## orthorhombic Cl<sub>2</sub>MnO (Immm, orthorhombic)
r²SCAN+rVV10 results
maximum local moment m<sub>max</sub>: 2.16 μB
magnetization: 0.00 T
E(lowest non-FM order) − E(FM): -235 meV per magnetic atom

## triclinic Ni<sub>11</sub>O<sub>25</sub>Sr<sub>4</sub> (P-1, triclinic)
r²SCAN+rVV10 results
remark: the magnetic order is undecided
maximum local moment m<sub>max</sub>: 1.53 μB
magnetization: 0.00 T
absolute spin polarisation at the Fermi level: 0.0 %
E(lowest non-FM order) − E(FM): -1 meV per magnetic atom

## triclinic LaMnNiO<sub>6</sub>Y (P-1, triclinic)
r²SCAN results
maximum local moment m<sub>max</sub>: 2.62 μB
magnetization: 0.52 T
E(lowest non-FM order) − E(FM): 16 meV per magnetic atom

## monoclinic FeLi<sub>2</sub>MnO<sub>4</sub> (P2/m, monoclinic)
r²SCAN+U results
maximum local moment m<sub>max</sub>: 3.96 μB
magnetization: 0.00 T
E(lowest non-FM order) − E(FM): -15 meV per magnetic atom